crystal & symmetry & functional & result \\
\hline
rhombohedral ScPd$_{4}$Ga$_{2}$Al & R$\bar{3}$m, No. 166 & DFT-r2SCAN & C$_{11}$ 224 GPa; C$_{12}$ 122 GPa; C$_{13}$ 110 GPa; C$_{33}$ 189 GPa; C$_{44}$ 32.0 GPa; C$_{14}$ -17.1 GPa \\
Y2Pd3AuSi4 & P-4m2 & DFT-r2SCAN & mean Bader charge on yttrium atoms 1.77 e; mean Bader charge on palladium atoms -0.81 e; mean Bader charge on gold atoms -1.07 e; mean Bader charge on silicon atoms -0.01 e \\
monoclinic NaAcNbN$_{3}$ & C2/c, No. 15 & r²SCAN shifted to the HSE06 gap & refractive index (589 nm, nearly ⊥ bc plane) 2.71; refractive index n$_{b}$ at 589 nm 3.04; refractive index at 589 nm at 7° to the c axis 3.19 \\
tetragonal CaLa$_{4}$Ag$_{5}$ & P4/mmm, No. 123 & DFT-r2SCAN & EFG V$_{zz}$ (Ca) 0.19 ×10²¹ V/m²; asymmetry parameter η of the Ca EFG tensor 0.00; size of the Ca NMR quadrupolar coupling C$_{Q}$ 0.192 MHz; Ca NQR frequency ν$_{NQR}$ (highest line) 0.041 MHz \\
tetragonal K$_{2}$BaPu$_{2}$O$_{7}$ & I4/mmm, No. 139 & r²SCAN shifted to the HSE06 gap & n$_{∞}$ 2.04; high-frequency dielectric constant 4.15; RI at 589 nm 2.13; double refraction at long wavelengths 0.096; birefringence at 589 nm 0.144; threshold energy for direct absorption of 1 per micrometer 2.70 eV \\
monoclinic MnCrVSe$_{4}$ & Cm, No. 8 & DFT-r2SCAN & EFG V$_{zz}$ (Mn) -0.57 ×10²¹ V/m²; asymmetry parameter η of the Mn EFG tensor 0.49; size of the Mn NMR quadrupolar coupling C$_{Q}$ 4.54 MHz; Mn NQR frequency ν$_{NQR}$ (highest line) 1.31 MHz; EFG V$_{zz}$ (Cr) -1.19 ×10²¹ V/m²; asymmetry parameter η of the Cr EFG tensor 0.03 \\
hexagonal Y$_{3}$RhIr$_{2}$Sn$_{3}$ & P$\bar{6}$2m, No. 189 & DFT-r2SCAN & reflectivity (450 nm) 46 %; reflectivity (550 nm) 48 %; reflectivity (633 nm) 44 %; reflectivity (650 nm) 44 % \\
monoclinic Sr$_{3}$MgRu$_{2}$O$_{9}$ & P2$_{1}$/c, No. 14 & DFT-r2SCAN & electron density-of-states effective mass 5.5 m0; effective conduction band density of states (300 K) 3.3e+20 cm^-3; E(next same-spin CB) − E(lowest CB) 0.00 eV; hole effective mass 4.2 m0; effective hole mass for density of states calculations 8.6 m0; N$_{v}$ at 300 K 6.4e+20 cm^-3 \\
monoclinic La$_{5}$BiS$_{4}$ & C2/m, No. 12 & r²SCAN+rVV10 & EFG V$_{zz}$ (Bi) -3.72 ×10²¹ V/m²; asymmetry parameter η of the Bi EFG tensor 0.98; size of the Bi NMR quadrupolar coupling C$_{Q}$ 38.0 MHz; Bi NQR frequency ν$_{NQR}$ (highest line) 5.81 MHz \\
cubic Li$_{2}$AgSb & F$\bar{4}$3m, No. 216 & DFT-r2SCAN & G-modulus 24.2 GPa; Young's modulus 62.5 GPa; Poisson's ratio ν 0.29; calculated density 5.59 g cm⁻³; incompressibility K 50.3 GPa; universal anisotropy 6.8 \\
tetragonal ScPd$_{5}$Al$_{4}$ & P4/mmm, No. 123 & DFT-r2SCAN & ħω_p 6.40 eV; Fermi velocity v$_{F}$ (rms) 7.30 ×10⁵ m/s; ρ·λ 9.52 ×10⁻¹⁶ Ω m²; minimum unscreened plasma frequency 5.29 eV; Drude plasma energy (maximum over directions) 6.90 eV; resistivity × MFP along the best axis 8.38 ×10⁻¹⁶ Ω m² \\
monoclinic CsRbSiTeSeS & C2/m, No. 12 & r²SCAN+rVV10 shifted to the HSE06 gap & refractive index n$_{b}$ at 589 nm 1.98; refractive index n at 50° from [100] (λ = 589 nm) 2.13; refractive index at 589 nm at 12° to the c axis 2.26 \\